Simulation summary

## LiRhO$_{2}$(10$\bar{1}$4)/AgAlS$_{2}$(101) heterojunction
r²SCAN+rVV10 with HSE06 band edges results
E$_{v}$(LiRhO$_{2}$) - E$_{v}$(AgAlS$_{2}$): -0.30 eV
E$_{c}$(LiRhO$_{2}$) - E$_{c}$(AgAlS$_{2}$): -0.11 eV